compound & symmetry & system & functional & atomic volume [Å³ per atom] \\
\hline
SnSiGe$_{2}$ & P3m1 & -1.2% uniaxial strain along [11-20] & GFN1-xTB (tight binding) & 25.4 \\
Ti$_{2}$CN & Cmmm & - & GGA-PBE & 9.8 \\